3C-carborundum was studied in Vashishta (force field), where its total energy with respect to the R3m structure equals -7.24 meV per atom.